Within DFT-r2SCAN, Ga4B6O15 in R3, no. 146 (evaluated at temperature T = 600 K) is found to have a frequency below which heat is carried in 100 nm grains (50%) of 75 cm-1 and a frequency below which heat is carried in 100 nm grains (90%) of 169 cm-1.
Rb2USi4O12 in P-1, no. 2 was studied in DFT-r2SCAN, where its rms displacement at 298 K (Rb, a) equals 0.136 Å, its rms displacement at 298 K (Rb, b) equals 0.235 Å, its rms displacement at 298 K (Rb, c) equals 0.146 Å, its rms displacement at 298 K (U, a) equals 0.089 Å, its rms displacement at 298 K (U, b) equals 0.109 Å and its rms displacement at 298 K (U, c) equals 0.079 Å.
Within r²SCAN+SOC, hole carriers in AgGe2BO6 in C2/c, no. 15 (remark: The holes are so heavy that they may hop rather than move in bands, which the calculation assumes) is found to have a Seebeck coefficient at 600 K (doping 1e+18 per cm³) of 842 μV/K, a Seebeck coefficient at 600 K (doping 1e+19 per cm³) of 644 μV/K, a Seebeck coefficient at 600 K (doping 1e+20 per cm³) of 445 μV/K and a Seebeck coefficient at 600 K (doping 1e+21 per cm³) of 244 μV/K.
Within r²SCAN+SOC, Zn4InAs3 (zinc indium arsenide) in R-3m, no. 166 (remark: The undoped crystal's own electrons and holes change the coefficient by 10 μV/K or more up to 10²¹ per cm³ at 300 K, up to 10²¹ at 600 K and up to 10²¹ at 900 K, and the second set's often at heavier doping and lower temperature too. Those values, of which some even have their sign reversed, hang on the overlap, and on giving electrons and holes the same relaxation time. r2SCAN can close a real gap. HSE06 gives these bands no gap) is found to have a undoped conductivity over relaxation time (a, 300 K) of 86 ×10¹⁸ per Ω m s, a undoped conductivity over relaxation time (a, 600 K) of 88 ×10¹⁸ per Ω m s, a undoped conductivity over relaxation time (a, 900 K) of 91 ×10¹⁸ per Ω m s, a undoped conductivity over relaxation time (c, 300 K) of 180 ×10¹⁸ per Ω m s, a undoped conductivity over relaxation time (c, 600 K) of 180 ×10¹⁸ per Ω m s and a undoped conductivity over relaxation time (c, 900 K) of 180 ×10¹⁸ per Ω m s.
Within HSE06+SOC, hole carriers in Zr(AsO4)F in C2/m, no. 12 (remark: The holes are so heavy that they may hop rather than move in bands, which the calculation assumes) is found to have a Seebeck coefficient at 300 K (doping 1e+18 per cm³) of 785 μV/K, a Seebeck coefficient at 300 K (doping 1e+19 per cm³) of 587 μV/K, a Seebeck coefficient at 300 K (doping 1e+20 per cm³) of 388 μV/K and a Seebeck coefficient at 300 K (doping 1e+21 per cm³) of 189 μV/K.
GeIr2Se5 in P2/m was studied in r²SCAN+SOC (remark: The undoped crystal's own electrons and holes change the coefficient by 10 μV/K or more up to 10¹⁸ per cm³ at 600 K and up to 10¹⁹ at 900 K, and the second set's often at heavier doping and lower temperature too. Those values, of which some even have their sign reversed, hang on the gap, and on giving electrons and holes the same relaxation time. r2SCAN usually makes a gap too narrow. HSE06 gives these bands a gap of 1.30 eV), where its undoped conductivity over relaxation time (600 K) equals 0.0041 ×10¹⁸ per Ω m s and its undoped conductivity over relaxation time (900 K) equals 0.086 ×10¹⁸ per Ω m s.
1T-RhTe2 in P-3m1 was studied in r²SCAN+rVV10, where its mean on site force constant (Rh) equals 158 N/m and its mean on site force constant (Te) equals 113 N/m.
Within r²SCAN+rVV10, FrCu2Cl3 (francium copper chloride) in Cmcm, no. 63 is found to have an energy above hull of 22 meV/atom, a density of 5.02 g/cm³ and a formation energy with spin-orbit coupling of -1.187 eV/atom.
Within DFT-r2SCAN, KAgZrSeS2 in P21/m (at 300 K) is found to have a frequency below which heat is carried (50%) of 31 cm-1 and a frequency below which heat is carried (90%) of 141 cm-1.
BaB2Se6 in Cmce, no. 64 was studied in DFT-r2SCAN, where its highest phonon frequency equals 662 cm-1, its highest longitudinal phonon frequency at gamma equals 648 cm-1, its mean phonon frequency equals 232 cm-1, its Debye temperature of the mean phonon frequency equals 446 K, its widest phonon gap equals 247 cm-1 and its zero point energy equals 43.2 meV/atom.
Within DFT-r2SCAN, GdY7O12 (gadolinium yttrium oxide) in I2_12_12_1, no. 24 (evaluated at temperature T = 300 K) is found to have a frequency below which heat is carried (50%) of 52 cm-1 and a frequency below which heat is carried (90%) of 117 cm-1.
GeSe in R-3m, no. 166 was studied in HSE06+SOC, where its undoped conductivity over relaxation time (300 K) equals 0.049 ×10¹⁸ per Ω m s, its undoped conductivity over relaxation time (600 K) equals 1.0 ×10¹⁸ per Ω m s and its undoped conductivity over relaxation time (900 K) equals 3.4 ×10¹⁸ per Ω m s.
Within DFT-r2SCAN, ScGaAl2O6 (scandium gallium aluminum oxide) in C2/c, no. 15 (evaluated at temperature T = 300 K) is found to have a frequency below which heat is carried in 100 nm grains (50%) of 106 cm-1 and a frequency below which heat is carried in 100 nm grains (90%) of 360 cm-1.
Within DFT-r2SCAN, YSc4O in Cmcm is found to have a superconducting temperature at other mu star (0.10) of 1.2 K and a superconducting temperature at other mu star (0.16) of 0.27 K.
Within r²SCAN+rVV10, C4H8Cl2NpO3 in C2/c is found to have a rms displacement at 298 K (Np, a) of 0.137 Å, a rms displacement at 298 K (Np, b) of 0.135 Å, a rms displacement at 298 K (Np, c) of 0.109 Å, a rms displacement at 298 K (H, a) of 0.251 Å, a rms displacement at 298 K (H, b) of 0.232 Å and a rms displacement at 298 K (H, c) of 0.297 Å.
Within HSE06+SOC, holes in Ca2P2O7 in P21/c (remark: The holes are so heavy that they may hop rather than move in bands, which the calculation assumes) is found to have a Seebeck coefficient at 900 K (doping 1e+18 per cm³) of 839 μV/K, a Seebeck coefficient at 900 K (doping 1e+19 per cm³) of 641 μV/K, a Seebeck coefficient at 900 K (doping 1e+20 per cm³) of 442 μV/K and a Seebeck coefficient at 900 K (doping 1e+21 per cm³) of 243 μV/K.
Within DFT-r2SCAN, Zr5Pb3Si (zirconium lead silicide) in P6_3/mcm, no. 193 is found to have a highest mode slope of 3.3 cm-1/GPa, a highest mode Gruneisen parameter of 1.00, a least Gruneisen parameter of modes from 50 cm-1 of 0.5 and a bulk modulus of 108 GPa.
Nb2O5 in P21/m was studied in r²SCAN+rVV10, where its mean phonon frequency (Nb) equals 254 cm-1 and its mean phonon frequency (O) equals 443 cm-1.
Within r²SCAN+SOC, hole carriers in olivine-type CaMgGeO4 is found to have a Seebeck coefficient at 600 K (doping 1e+18 per cm³) of 802 μV/K, a Seebeck coefficient at 600 K (doping 1e+19 per cm³) of 604 μV/K, a Seebeck coefficient at 600 K (doping 1e+20 per cm³) of 406 μV/K and a Seebeck coefficient at 600 K (doping 1e+21 per cm³) of 213 μV/K.
BaYAgO3 (barium yttrium silver oxide) in P2_1/m, no. 11 was studied in DFT-r2SCAN, where its mean phonon frequency (Ag) equals 108 cm-1, its mean phonon frequency (Ba) equals 98 cm-1, its mean phonon frequency (Y) equals 180 cm-1 and its mean phonon frequency (O) equals 365 cm-1.
Cu2ZnSiSe2S2 in C2 was studied in DFT-r2SCAN (remark: without LO-TO splitting), where its highest zone-center phonon equals 479 cm-1.
Within DFT-r2SCAN, Bi3TiSbO9 in P2_1, no. 4 is found to have an elastic constant (C44) of 52.7 GPa, an elastic constant (C55) of 67.6 GPa, an elastic constant (C66) of 77.2 GPa, an elastic constant (C15) of -1.4 GPa, an elastic constant (C25) of 5.3 GPa and an elastic constant (C35) of -9.8 GPa.
Within DFT-r2SCAN, NdBi2O4I in P4/mmm is found to have a mean phonon frequency (Nd) of 138 cm-1, a mean phonon frequency (Bi) of 107 cm-1, a mean phonon frequency (O) of 370 cm-1 and a mean phonon frequency (I) of 69 cm-1.
Within r²SCAN+SOC, electrons in PtSnO4 in I41md (remark: The undoped crystal's own electrons and holes change the coefficient by 10 μV/K or more up to 10¹⁸ per cm³ at 900 K, and the second set's often at heavier doping and lower temperature too. Those values hang on the gap, and on giving electrons and holes the same relaxation time. r2SCAN usually makes a gap too narrow. HSE06 gives these bands a gap of 2.63 eV) is found to have a Seebeck coefficient at 300 K (doping 1e+18 per cm³) of -483 μV/K, a Seebeck coefficient at 300 K (doping 1e+19 per cm³) of -288 μV/K, a Seebeck coefficient at 300 K (doping 1e+20 per cm³) of -122 μV/K and a Seebeck coefficient at 300 K (doping 1e+21 per cm³) of -68 μV/K.